Simulation summary

Formula  Symmetry  Method  Field gradient Vzz (P) [×10²¹ V/m²]  Field gradient's asymmetry (P)
tetragonal CaNi2SiP  P4/nmm, tetragonal  DFT-r2SCAN  0.40  0.00